Calculated properties

[r2SCAN meta-GGA] ordered W0.5Mo1.5B (space group Fmm2): ΔE_f = -0.3 eV/atom
[r2SCAN meta-GGA] BaPdB2O5 (space group C2): ΔE_f = -2.3 eV/atom
[r2SCAN+U] manganese(II) fluoride (space group Fd-3m): ΔE_f = -2.7 eV/atom; vs experiment: MnF2 (P42/mnm): formation enthalpy -190 kcal/mol (298 K)
[r2SCAN+rVV10] calcium hafnate (space group Pnma): ΔE_f = -3.6 eV/atom; vs experiment: formation enthalpy -433 kcal/mol (298 K)
[DFT (PBE)] MgAgSb (space group F-43m): ΔE_f = -0.2 eV/atom
[r2SCAN meta-GGA] DyRh4In3 (space group P4/mmm): ΔE_f = -0.7 eV/atom
[HSE06 hybrid DFT] FeVO2(OH)2 (space group Fdd2): ΔE_f = -1.8 eV/atom
[r2SCAN meta-GGA] Ti2NiOsP2 (space group Pmc2_1): ΔE_f = -1.0 eV/atom